Simulation summary

When grain-boundary diffusion of Cl in the bcc Mo Σ13 (510)[001] symmetric tilt boundary is calculated with RPBE (remark: the same calculation in r2SCAN missed its lab check), the E$_{seg}$ relative to the most stable bulk Mo site (negative = bound) is -2.27 eV. We ran transition-state theory on r2SCAN+rVV10 on the etch step (*Ge)2(*GeH)Ge• + CH3Cl(g) → (*Ge)2(*GeH)GeCl + CH3(g) (the dangling bond taking Cl from CH3Cl) on (2×1)-reconstructed Ge(100) surface with each dimer atom capped by a single H (in-plane cell area of 1.28 nm²) (remark: this method missed its lab check on barriers; semilocal DFT tends to lower or remove radicals' barriers) and found that its log10 of the forward rate per vacant site (s⁻¹) from the gas at a reactant partial pressure of 1 Torr and 25 °C is 0.0, its log10 of the forward rate per vacant site (s⁻¹) from the gas at a reactant partial pressure of 1 Torr and 250 °C is 1.6, its log10 of the forward rate per vacant site (s⁻¹) from the gas at a reactant partial pressure of 1 Torr and 600 °C is 2.7, its log10 of the elementary-step rate constant in s⁻¹ from the adsorbed state at T = 25 °C is 6.0, its log10 of the elementary-step rate constant in s⁻¹ from the adsorbed state at T = 250 °C is 8.9 and its log10 of the elementary-step rate constant in s⁻¹ from the adsorbed state at T = 600 °C is 10.5. When a surface Ti atom (bonded to H and 5 O; 0.7 Å below the adsorbate-free surface's top heavy atom) beside the adsorbed product of the step SiH3* → SiH2* + H* (earlier: SiH3(NiPr2) dissociates at its bond to NiPr2) on clean anatase TiO$_2$(101) (adsorption density 0.86 nm⁻²) is calculated with r2SCAN+rVV10 (remark: the product may have lower forms), the interatomic distance between bonded Ti and H atoms is 1.70 Å, the length of the shortest titanium–oxygen bond is 1.92 Å and the length of the longest titanium–oxygen bond is 2.14 Å. When P$_\text{In}$ in cubic InAs in F$\bar{4}$3m (in the q = +2 charge state) is calculated with HSE06 (partly with r2SCAN force constants) + T-matrix (remark: not checked against measurements; the defect's scattering is probably a little low; a charged defect's resonance can depend on the cell's size), the lowest resonance frequency of phonon scattering from scattering phase shifts, sharp and broad resonances alike is 2.6 THz. When gaseous PtOF2 (name: difluorooxoplatinum) is calculated with binary-encounter-Bethe (BEB) theory on Hartree-Fock orbitals with an ωB97M-V threshold (remark: not checked against measurements), the total electron-impact ionization cross section Q$_{ion}$(12 eV) is 0.00793 Å². When Be$_\text{i}$ in TiAlN$_2$ (titanium aluminum nitride) in I4$_1$/amd (ordered phase of the alloy) is calculated with DFT (r2SCAN), the QTAIM atomic charge q(Be) is 1.65 e, the magnetic moment on the Be atom is 0 μB, the defect relaxation volume is 9.2 Å³, the minimum Be-N distance is 1.67 Å, the minimum Be-Al distance is 2.09 Å and the minimum Be-Ti distance is 2.10 Å. We ran PBEsol on r2SCAN geometries on Y on Zr's site (2.9 Å into the monoclinic ZrO2(010) from the electrode's outer plane; nearest its centre are Y at 0.0 Å, O at 2.1 Å and O at 2.2 Å) in a stack of TiN(001)/m-ZrO$_2$(010)/TiN(001) stack with 5.5 extra O atoms per nm² (remark: atoms' shifts narrowly missed their lab check; one small model of the interface) and found that its initial-state N 1s BE with the defect minus that without it, for one atom 3.2 Å from the defect center is -0.03 eV, its defect-induced ΔE$_B$(Zr 3d) (initial state, averaged over 2 atoms 3.4 Å from the defect center) is -0.10 eV, its change in Zr 3d binding energy on introducing the defect (initial-state model, single atom, lower in value of 2 kinds of site 3.5 Å from the defect centre) is -0.17 eV, its initial-state Zr 3d BE shift due to the defect for the atom with the higher of 2 distinct values 3.5 Å from its center is -0.09 eV, its initial-state Ti 2p BE with the defect minus that without it, for one atom 3.5 Å from the defect center is -0.08 eV and its initial-state Ti 2p BE with the defect minus that without it, for one atom 3.6 Å from the defect center is -0.01 eV. We ran DFT-PBEsol on Ta-site Co at an edge dislocation with b ∥ ⟨100⟩ in Ta in Im$\bar{3}$m (Burgers vector b = ⟨100⟩, ξ = ⟨011⟩, glide on (011), linear defect density of 1 per 9.3 Å) and found that its Co nearest-neighbour distance at the dislocation core is 2.48 Å, its Loewdin partial charge of the cobalt atom at the dislocation core is 0.42 e, its distance from the dislocation core center to the most stable site is 1.4 Å and its percentage excess in Voronoi volume at its preferred site in the pristine core is -9.6 %. When the reaction NMe2* + H* → HNMe2 (ligand's removal by adsorbed hydrogen; following HNMe2 → NMe2* + H*) on clean (0001) surface of Co (surface supercell of 0.84 nm²) is calculated with r2SCAN+rVV10, the q$_B$(reacting N, TS) is -1.03 e and the q$_B$(reacting H, TS) is 0.04 e. When perovskite BaZrO3 with 2 Hf for Zr in 8 formula units (one quasi-random cell, stress-free, space group Cmcm, pseudocubic axes a ≤ b ≤ c) is calculated with DFT-PBEsol (remark: the same calculation in PBEsol on the r2SCAN+rVV10 structure missed its lab check; its symmetry isn't settled), the aa component of the electronic dielectric tensor is 4.88, the relative permittivity at optical frequencies for E ∥ b is 4.90 and the clamped-ion dielectric constant in the c direction is 4.90. We ran HSE06 on r2SCAN geometries on an O atom (bonded to 2 In and 2 Zn at 1.97 to 2.24 Å) in amorphous In-Zn-O with In:Zn = 1:1 (no defects, quench #6) (remark: such values missed their lab check; a learned potential made the glass) and found that its ¹⁷O QCC (C_Q) is 3.41 MHz. When gaseous Hf(C5H5)2(CH6B)Cl (CH6B has SMILES [BH3-]C) (from the crystal with space group P21/c, 8 formula units per primitive cell, hypothetical packing copied from the Zr analogue) is calculated with rev-vdW-DF2, the dipole moment magnitude is 4.51 D, the average Hf–Cl bond length is 2.439 Å, the average Hf–C bond length is 2.501 Å and the average Hf–B bond length is 2.535 Å. When P$_\text{i}$ diffusion in W in Pm$\bar{3}$n (exposed to PH$_3$ and H$_2$ at 1 bar each, extrapolated from infinite dilution, ignoring compound formation) is calculated with RPBE + harmonic transition-state theory on rescaled r2SCAN geometries and vibrations (remark: not checked against measurements), the log₁₀[Φ/(atoms m⁻¹ s⁻¹)] at 100 °C is -34.6, the log₁₀[Φ/(atoms m⁻¹ s⁻¹)] at 400 °C is -8.9 and the log₁₀[Φ/(atoms m⁻¹ s⁻¹)] at 800 °C is 3.1. We ran DFT (r2SCAN) on an O atom (bonded to 2 In and 1 Zn; 3.69 Å from the defect) at an O vacancy (charge +2; the missing O was bonded to 3 In and 1 Zn; nearest metals Zn at 2.0 Å, In at 2.2 Å, In at 2.6 Å, Zn at 2.8 Å and In at 3.2 Å) in a-In–Ga–Zn–O with cation ratio In:Ga:Zn = 2:1:2 (remark: such values missed their lab check; a learned potential made the glass; the sign means little, as η is near 1) and found that its ¹⁷O QCC (C_Q) is -3.85 MHz and its electric field gradient asymmetry parameter is 0.96. When an O atom (bonded to 2 In, 1 Ga and 1 Zn; 2.98 Å from the defect) at interstitial H (charge -1; as a hydroxyl; nearest metals In at 2.6 Å, In at 2.6 Å, Ga at 2.7 Å, Ga at 2.8 Å and Ga at 3.0 Å) in a-In–Ga–Zn–O with cation ratio In:Ga:Zn = 1:2:1 is calculated with DFT (r2SCAN) (remark: such values missed their lab check; a learned potential made the glass; metals trap two of the electrons, and in HSE06 such forms are almost never as stable as charge +1; includes a lasting rearrangement of the glass), the ¹⁷O QCC (C_Q) is -2.38 MHz and the electric field gradient asymmetry parameter is 0.86. When the band of the rock of CH3 bonded to Hf (mixed with the motion of the slab's own bonds; 3 modes per cell) at the reacting site after the step O-H* + Hf(MeCp)2Me(OMe) → O-Hf(MeCp)Me(OMe)* + MeCpH on hydroxylated (101) face of α-cristobalite SiO$_2$ with 4.9 OH nm⁻² present as single silanols (simulation cell of 1.6 nm²) is calculated with DFT-PBEsol (remark: such values missed their lab check in r2SCAN+rVV10; the product may have lower forms; less sure, as it couples to atoms that were held), the ω$_{harm}$ (intensity-weighted mean) is 530 cm^-1.